First-principles data

Q: What does r2SCAN give for Ga5Pt3Ba [Cmcm, No. 63]?
A: The average partial charge on barium by Bader partitioning is 1.37 e, the average partial charge on platinum by Bader partitioning is -1.33 e and the average partial charge on gallium by Bader partitioning is 0.52 e.

Task: estimate the r2SCAN result for the Mössbauer signal from 121Sb nuclei in Li2NaSbCl6 [R3, No. 146].
Answer: Sb isomer shift relative to InSb -10.19 mm/s, signed quadrupole coupling constant (QCC) of Sb 1.94 mm/s, main component V_zz of the EFG tensor at Sb -4.41 ×10²¹ V/m² and η_Q(Sb) 0.00